Simulation summary

[DFT-PBEsol] Sn2GeSi (space group Pmm2): average DOS within approximately ±0.2 eV of the Fermi level = 0.068 states/eV per atom, Hill shear modulus = 31.40 GPa, aggregate Young's modulus Y (VRH) = 79.30 GPa, Poisson's ratio νH in the Hill approximation = 0.263, theoretical Vickers hardness (Hv, empirical model) = 4.741 GPa, speed of sound (longitudinal, polycrystalline) = 4.382 km s⁻¹
[DFT-r2SCAN] Sb2GaN2As (space group P3m1), on the lattice of In2GaN2As: lowest zone-centre optic mode frequency (negative when imaginary) = -29.47 1/cm
[DFT-PBEsol] Y₃IrAg₂ (space group P3̄m1, #164): lowest zone-centre optic mode frequency (negative when imaginary) = 63.35 1/cm, 300 K lattice-scattering resistivity in the basal plane = 19.61 micro-ohm cm, phonon-induced electrical resistivity in the c direction at room temperature = 20.32 micro-ohm cm, λ = 0.371, electron mean free path (EMFP) at room temperature = 6.275 nm
[DFT (LDA)] K₂PbSe₂O₈ (space group R3̄m, #166), -2.4% biaxial strain in the (11-20) plane, other dimensions held: computed bandgap = 3.60 eV
[DFT-HSE06] Y₂C₃N₆ (space group C2/m, #12), -3% biaxial strain in the (001) plane: computed Eg^dir = 3.715 eV, strain energy = 12.87 meV per atom, mean in-plane stress σ∥ (positive = tensile) = -5.666 GPa
[DFT-HSE06] Al2B6N5P3 (space group P3m1): computed Eg^dir = 1.801 eV, harmonic average of the effective mass of holes over crystal directions = 0.358 m_0
[DFT-r2SCAN] Zn₆S₃Se₂Te (space group P3m1, #156), -0.75% biaxial strain in the (0001) plane (remark: without LO-TO splitting): highest-frequency Γ mode without LO–TO splitting = 333 1/cm
[DFT-HSE06] gamma-phosphorus(V) nitride, at 4 GPa: computed Eg^dir = 4.866 eV